Simulation summary

Crystal, Space group, Case, Theory, Result
PbSnLi₈O₈, Amm2, -, LDA+U, calculated band gap Eg 1.77 eV
MoW₅, C2/m, +3.6% biaxial strain in the (100) plane, r2SCAN meta-GGA, DOS near EF (about ±0.2 eV) 0.447 states/eV per atom; strain energy per atom 72.14 meV atom⁻¹; ⟨σ∥⟩ (tension positive) 19.38 GPa
MoHgO₄, P2/c, -, DFT (PBEsol), extinction coefficient κ (λ = 193 nm) 1.086; isotropically averaged refractive index n(λ → ∞) 2.642
ordered Ga₀.₅Al₀.₅As, Pmm2, -, r2SCAN meta-GGA, ΔHf -0.54 eV atom⁻¹
InCu₂AgNi₂, P3m1, -, SevenNet-0 (machine-learned potential), mean atomic volume 13.8 Å^3/atom
RhVTa₅Sb, Pmm2, -, DFT (PBEsol), total magnetic moment per atom 0.04 μB per atom
TiSb₃P, Pm, +2% uniaxial strain along [010], PET-OMAD-S (machine-learned potential), strain energy per atom 1.537 meV atom⁻¹; σ_uniaxial (tensile > 0) 1.073 GPa
Zn₅MgS₄Se₂, P3m1, at 1 GPa, HSE06 hybrid DFT, lattice parameter a 3.904 Å; lattice parameter c 19.26 Å; ρ 4.164 g/cm3; mean nearest-neighbour distance 2.373 Å; distance from magnesium to the closest atom in its first coordination shell 2.442 Å; largest Mg–ligand distance in the first coordination shell 2.479 Å
CdPb₃Te₄, R3̄m, -, r2SCAN meta-GGA, mean atomic volume 33.1 Å^3/atom
PbFeBa₂S₆, P4/mmm, -, HSEsol, largest local spin magnetic moment μ_spin 3.547 μB
C20H8N2S4, P21, at 6 GPa, optPBE-vdW, electron effective mass m* 5.93 mₑ
CdZn6S7, R3m, -, DFT (PBEsol), mean atomic volume 20.0 Å^3/atom